At the LC-ωPBE-D3(BJ)/SMD//B3LYP-D4 level, the aqueous oxidation of the Si-Si bond of SiF-Si at a corner of a ten-atom cage cut from silicon and capped with H, as on a (111) face (a cluster model of silicon) by H2O2 (3 additional explicit water molecules, 1 M etchant, stepwise oxidation) (remark: this method missed its lab check) shows a complexation free energy at 25 °C (reactant complex minus separated reactants) of 30.7 kJ mol⁻¹, a free energy ΔG of the reaction intermediate referenced to infinitely separated reactants (adduct, 25 °C) of 83.7 kJ mol⁻¹, a G_rel of TS2 (Si–O formation, Si–Si and O–O scission, 2 × H transfer, 25 °C, zero at isolated reactants) of 105.4 kJ mol⁻¹ and a ΔG of the product complex vs. separated reactants (25 °C) of -465.4 kJ mol⁻¹.
At the ωB97M-V/SMD//B3LYP-D4 level, Si–C bond cleavage in Si(OH)3-CH2SiH3 (SiC or SiCO cluster model) via acid hydrolysis with H3O⁺ in water (6 additional explicit water molecules, 1 M etchant, direct pathway without adduct formation) (remark: this method missed its lab check; probably too high, as the hydronium must stay beside the bond) shows a complexation free energy at 25 °C (reactant complex minus separated reactants) of 18.9 kJ mol⁻¹, a ΔG(TS1) vs. separated reactants (H transfer, 25 °C) of 157.3 kJ mol⁻¹, a ΔG (separated reactants → intermediate, bond uncleaved, T = 25 °C) of 142.8 kJ mol⁻¹, a Gibbs energy of the second transition state relative to the separated reactants (Si-O forms and Si-C breaks, 25 °C) of 144.4 kJ/mol and a ΔG of the product complex vs. separated reactants (25 °C) of -49.1 kJ mol⁻¹.
According to PBE0-D3(BJ)/SMD//B3LYP-D4, Si–Si bond breaking by F⁻ attack on SiH2(OH)-SiF3 in water (cluster model for Si) (1 M etchant, 3 more waters treated explicitly, associative channel) (remark: this method missed its lab check) has a complexation free energy at 25 °C (reactant complex minus separated reactants) of 17.3 kJ mol⁻¹, a free energy of the Si–F bond-forming transition state TS1 relative to the isolated reactants at 25 °C of 36.2 kJ mol⁻¹, a free-energy difference at 25 °C (first intermediate, an adduct, minus separated reactants) of 0.5 kJ mol⁻¹, a ΔG(separated reactants → TS2) for Si–Si bond cleavage at 25 °C of 12.0 kJ mol⁻¹, a free energy of intermediate 2, with the bond cleaved and a new group on the centre, relative to the isolated reactants at 25 °C of 9.2 kJ mol⁻¹ and an INT3 free energy at 25 °C referenced to infinitely separated reactants (after bond scission, with a new group on the reaction center) of 18.1 kJ mol⁻¹.
At the ωB97M-V/SMD//B3LYP-D4 level, the rupture of the Ge–H bond in GeH(GeH3)2-H (a cluster representing germanium) on reaction with OH⁻ in aqueous medium (1 further explicit water, etchant at 1 mol/L, direct path with no adduct) (remark: this method missed its lab check; with so few waters the separated reactants lie too high, so the etchant seems too reactive) shows a complexation free energy at 25 °C (reactant complex minus separated reactants) of 25.4 kJ mol⁻¹, a free energy at 25 °C of the bond-cleaved intermediate with a new group on the centre, relative to the isolated reactants of 93.1 kJ mol⁻¹, a G_rel of the 2nd TS (H transfer, 25 °C, reference: reactants at infinite separation) of 99.8 kJ mol⁻¹ and a ΔG of the product complex vs. separated reactants (25 °C) of 21.5 kJ mol⁻¹.